rev-vdW-DF2 run on surface reaction N2H4* + F* ⟶ NH2NH* + HF* on the Ir(111) slab finished: breaking N-H bond distance at the TS = 2.50 angstrom, H-F separation at the saddle point for the nascent bond = 0.95 angstrom, abs(ν_imag) at the TS, rigid slab = 286 cm^-1, Bader charge on the adsorbate in the transition state (net) = -0.11 e
ωB97X-D3(BJ) run on gaseous PtH(SiHCl2)Cl2(CO)2 finished: electric dipole magnitude = 4.93 D
r²SCAN+rVV10 run on H2O on unpassivated Cu2O(111), molecularly adsorbed at 0.81 per nm² finished: shortest interfacial O-Cu bond, adsorbate O to substrate Cu = 1.94 angstrom, r_min(H···O), hydrogen bond O–H···O with adsorbate as H donor = 1.95 angstrom, largest O-H bond length change, adsorbed minus free molecule = 0.026 angstrom
transition-state theory with Eckart tunneling on r²SCAN-D4//ωB97X-D3(BJ) run on gas-phase reaction Si(CH3)3(N(CH3)2) + SiH(NH2)3 → SiH(CH3)3 + Si(NH2)3(N(CH3)2), second reactant: a molecular model of a hydride on nitride; surface modeled: silicon nitride (remark: not checked against measurements) finished: log10 rate constant (cm3 molecule-1 s-1, 100 °C, high-P limit) = -31.1, log10 rate constant (cm3 molecule-1 s-1, 200 °C, high-P limit) = -28.1, log10 rate constant (cm3 molecule-1 s-1, 300 °C, high-P limit) = -26.2, log10 rate constant (cm3 molecule-1 s-1, 400 °C, high-P limit) = -24.8
scalar-relativistic CCSD(T) run on an isolated pair of neutral Be and Ar atoms, lowest electronic state found, relative to the separate atoms (remark: not checked against measurements) finished: two-body interaction energy at 2.2 Å separation = 0.881 eV, two-body interaction energy at 2.4 Å separation = 0.579 eV, two-body interaction energy at 2.6 Å separation = 0.364 eV, two-body interaction energy at 2.8 Å separation = 0.216 eV, two-body interaction energy at 3 Å separation = 0.120 eV, two-body interaction energy at 3.25 Å separation = 0.049 eV
binary-encounter-Bethe (BEB) theory on Hartree-Fock orbitals with an ωB97M-V threshold run on gaseous PbH3, name: lead trihydride (remark: not checked against measurements; too low, as an outer core shell is left out) finished: total electron-impact ionization cross section at 70 eV = 5.72 Å², total electron-impact ionization cross section at 100 eV = 5.14 Å², total electron-impact ionization cross section at 200 eV = 3.63 Å², total electron-impact ionization cross section at 500 eV = 1.95 Å², total electron-impact ionization cross section at 1000 eV = 1.14 Å²
transition-state theory on rev-vdW-DF2//r²SCAN+rVV10 run on a-MoO3 surface (4.1 OH nm⁻²) representing the native oxide of molybdenum, reaction [C6H5N]H* + Hf(NMe2)4 → [C6H5N]Hf(NMe2)3* + HNMe2 (Hf(NMe2)4 = tetrakis(dimethylamido)hafnium) at a full inhibitor layer of aniline (bound by aniline + OH* → C6H6N* + H2O; 2.7 per nm²), less one molecule per cell,, 1.46 nm² periodic slab, gas held at 10 Pa (remark: not checked against measurements; a higher saddle may lie on the way; a structure isn't fully relaxed; from a constrained structure, not a true saddle; its electronic state is in doubt; one patch of a glass that a learned potential made; with estimated vibrations) finished: base-10 logarithm of the per-site net rate in s⁻¹ at 150 °C, assuming no competing reactions = -0.7, base-10 logarithm of the per-site net rate in s⁻¹ at 250 °C, assuming no competing reactions = -1.1, base-10 logarithm of the per-site net rate in s⁻¹ at 350 °C, assuming no competing reactions = -1.4
r²SCAN+rVV10 run on adsorbate-free Cu(111), N atom (in C6H6N; bonded to H and C, and to 2 Cu of the surface) of the adsorbed product of the step aniline → NHPh* + H* (aniline dissociates at a bond to H), areal coverage of 1.14 per square nanometer (remark: the product may have lower forms) finished: d(N–H) = 1.02 angstrom, d(N–C) = 1.41 angstrom, shortest N–Cu bond length to the surface = 2.00 angstrom, N-Cu bond length to surface (max) = 2.06 angstrom, height along the surface normal, measured from the adsorbate-free slab's topmost heavy atom = 1.7 angstrom
optB88-vdW//rev-vdW-DF2 run on surface reaction NbI5* + SiH3* ⟶ NbI4* + SiH3I* on the Si-terminated NbSi2(10-12) slab (remark: this method puts whole depositions too far uphill; the surface itself rearranges) finished: ΔE of reaction with adsorbates at infinite separation = -0.02 eV
scalar-relativistic ωB97M-V run on two-atom system of uncharged Co and Se in free space, energy: CM frame, scattering: classical, potential: repulsive part, state: lowest found (remark: not checked against measurements) finished: momentum-transfer cross section at 100 eV = 3.63 Å², momentum-transfer cross section at 300 eV = 2.32 Å², momentum-transfer cross section at 1000 eV = 1.26 Å², momentum-transfer cross section at 3000 eV = 0.633 Å²
harmonic transition-state theory on r²SCAN+rVV10//rev-vdW-DF2 run on H-transfer step from adsorbed NHN to the Mo(321) surface, NHN* → N2* + H* (remark: the same calculation in rev-vdW-DF2 missed its lab check on barriers) finished: log10(k1/s⁻¹), forward step, T = 200 °C = 7.8, log10(k1/s⁻¹), forward step, T = 300 °C = 8.7, log10(k1/s⁻¹), forward step, T = 400 °C = 9.3, log10 of the backward rate constant in site⁻¹ s⁻¹ at 300 °C and unit coverages = -1.5
r2SCAN meta-GGA run on HfSiO4 [I41/amd], Y on Hf's site next to interstitial H, charge 0, C1 symmetry, local vibrational mode: the 3rd highest of 4, in a phonon gap (remark: its lab check passed, but had no case like this) finished: harmonic frequency ω = 834 cm^-1, harmonic frequency ω with an O atom 0.99 Å away from the defect's H labeled as ¹⁸O instead of ¹⁶O = 817 cm^-1
vdW-DF2 run on O3 adsorbed on the W(110)(2×1)-O surface with O in threefold hollows at 1/2 ML, coverage 0.88 per nm², reacted: split into 3 × O (on W), 2 O-O bonds opened finished: shortest interfacial O-W bond, adsorbate O to substrate W = 2.03 angstrom
r²SCAN-D4//ωB97X-D3(BJ) run on the gas-phase dissociative electron attachment e⁻ + SnCl3(StBu) → SnCl2(StBu)⁻ + Cl (remark: not checked against measurements) finished: 0 K thermochemical threshold energy = 0.08 eV
r2SCAN meta-GGA run on amorphous In-Ga mixed oxide with a molar In-to-Ga ratio of 1:1, O atom (bonded to 2 In and 1 Ga; to 3 In and 1 Ga without the defect; 2.76 Å from the defect) at an O vacancy (charge 0; the missing O was bonded to 2 In and 1 Ga; nearest metals In at 1.6 Å, In at 1.8 Å, Ga at 2.2 Å, Ga at 3.6 Å and Ga at 3.7 Å) (remark: not checked against measurements; a learned potential made the glass; with the core hole its sign may differ) finished: initial-state ΔBE(O 1s) vs. the O mean in the defect-free film = -0.27 eV, initial-state oxygen 1s core-electron binding energy minus that of the same atom without the defect = -0.25 eV
r2SCAN meta-GGA run on amorphous In-Ga-Zn oxide (In:Ga:Zn = 1:1:2), In atom (bonded to 5 O; 3.66 Å from the defect) at interstitial H (charge +1; as a hydroxyl; nearest metals Ga at 2.3 Å, Zn at 2.4 Å, Zn at 2.5 Å, Zn at 2.6 Å and In at 3.1 Å) (remark: not checked against measurements; a learned potential made the glass; without the cell's charged background, about 0.2 eV higher per unit of positive charge; with the core hole its sign may differ) finished: initial-state ΔBE(In 1s) vs. the In mean in the defect-free film = 0.05 eV, initial-state indium 1s core-electron binding energy minus that of the same atom without the defect = 0.13 eV